First-principles data

SrIn2SbP(11-20) (space group P6_3mc), 8.8 Å thick film / PBE / mean distance to the nearest neighbour: 2.732 Å / distance between the film's outermost nuclei: 7.471 Å / shortest distance between two atoms: 2.526 Å
Mn3Fe2RuAs3 (space group Amm2) / r²SCAN / net moment: 1.54 μB per atom
CrPtTe2(11-20) (space group P-3m1), 4.2 Å thick film / PBEsol (remark: doubtful) / spin polarisation near the Fermi level: 17.39 %
spinel zinc gallium oxide (space group Fd-3m), neutral V(O) defect, 28-atom supercell / HSEsol / calculated widest gap near the Fermi level: 2.153 eV / calculated gap between filled and empty levels: 2.153 eV